DFT results

According to r2SCAN+D3(BJ), Sb$_\text{Te}$ in HfSTe (P-3m1, No. 164) (1 in 8) has an average DOS within approximately ±0.4 eV of the Fermi level of 0.255 states/eV per atom.
At the r²SCAN level, Sn$_\text{As}$ in CuSrAs (P6$_3$/mmc, No. 194) (12.5% Sn) shows a unit-cell parameter a of 4.266 Å, a unit-cell parameter c of 8.720 Å, a mean dopant-site bond length (CN = 3) of 2.553 Å and a ΔV/V (per-atom volumes) of 2.672 %.
According to HSE12, A15 Ti3Ir (Pm-3n) has an average DOS within approximately ±0.4 eV of the Fermi level of 0.748 states/eV per atom.
At the HSE level, Ni substituting for Co in La6IrCo (R-3) (1 in 4) shows a substitution energy E$_{sub}$ of -0.7 eV.
At the GGA-PBEsol level, Sn$_2$Sc$_2$Mg (P4/mbm, No. 127) shows a single-crystal elastic constant C33 of 110.7 GPa, a single-crystal elastic constant C44 of 58.30 GPa, a Poisson's ratio from the Hill-averaged bulk and shear moduli of 0.230, a longitudinal wave velocity of the polycrystalline aggregate of 5.069 km/s, a speed of sound (shear waves, polycrystal) of 3.002 km/s and a Debye temperature (elastic) of 349.6 K.
According to HSE, Ni$_2$PdB (Cmcm, No. 63) (remark: doubtful: it includes the strain energy of another functional's geometry) has a formation enthalpy of -0.2 eV/atom.
According to r²SCAN, Ac$_4$K$_3$CsCl$_{16}$ (R-3m, No. 166) has an atomic volume of 32 Å^3/atom.
According to HSE, In substituting for Al (site 2 of 3) in Sr2AuAg3Al4 (C222) (1 in 12) has an average DOS within approximately ±0.4 eV of the Fermi level of 0.399 states/eV per atom.
According to HSE, the (11-20) Zn$_2$RhBa surface (R3m, No. 160) (8.7 Å film) (remark: doubtful: it includes the strain energy of another functional's geometry) has a surface formation energy of 0.7 J m⁻².
According to PET-OMAD-S (machine-learned potential), neutral Al$_\text{i}$ in Al$_3$CuLa$_2$ (P6$_3$/mmc, No. 194) (36-atom cell, from the pure elements) has a defect formation energy of 1.7 eV.
At the r2SCAN50 level, Bi$_\text{V}$ in scheelite-type lutetium orthovanadate (1 in 4) shows a calculated largest energy gap near the Fermi level of 7.620 eV and a calculated highest occupied to lowest unoccupied eigenvalue gap of 7.620 eV. As measured, undoped LuVO4 (I41/amd) has a band gap of 3.8 eV (single crystal).
According to r²SCAN, the (110) GaPt$_2$Zr$_2$Sb surface (I-42d, No. 122) (6.6 Å film) has a mean nearest-neighbour (NN) spacing of 2.629 Å, a slab thickness d between the centres of the outermost atoms of 4.848 Å and a shortest interatomic distance of 2.560 Å.
According to GGA-PBEsol, a sheet of U$_4$O$_8$Br$_3$Cl has a mean nearest-neighbour (NN) spacing of 2.287 Å, a height difference Δz between the highest and lowest atoms of 7.442 Å, a unit-cell parameter a of 7.912 Å, a unit-cell edge length b of 8.222 Å, an average nearest-neighbor distance around Br (CN = 3) of 2.950 Å and an average nearest-neighbor distance around Cl (CN = 3) of 2.804 Å.
According to LDA, the (001) hafnium dodecaboride surface (Fm-3m, No. 225) (11.0 Å film) has an E$_{vac}$ − E$_F$ of 5.4 eV.
According to r²SCAN, S$_\text{N}$ (site 1 of 2) in In$_4$N$_2$PAs (P1, No. 1) (1 in 8) has an average DOS within approximately ±0.4 eV of the Fermi level of 0.088 states/eV per atom.
At the r²SCAN level, Fe$_\text{In}$ (site 1 of 3) in In$_7$Te$_{10}$ (R32, No. 155) (1 in 14) shows a substitution energy E$_{sub}$ of 1.8 eV.